Computed values

Within r2SCANh, BaMnO2 in P3121 is found to have an E_f of -2.46 eV atom⁻¹.
LaYAl2O6 in Pmn2_1 was studied in r²SCAN, where its computed bandgap equals 5.20 eV.
Within r²SCAN, a Zr2Ru5Ga2(010) slab in Cmcm is found to have a surface energy per unit area of 1.96 J m-2.
Within r²SCAN, CaCdW2O8 in I-4 is found to have a mass density of 7.05 g/cm³, an energy above the convex hull of competing phases of 17 meV/atom and a cohesive energy Ec of 5.93 eV atom⁻¹.